Simulation summary

compound; symmetry; system; method; remark; formation energy relative to that of B's most stable site (extreme Si-rich limit, where a native defect costs no energy) [eV]
tantalum disilicide (TaSi2); P6_222; boron interstitial; RPBE; not checked against measurements; 0.58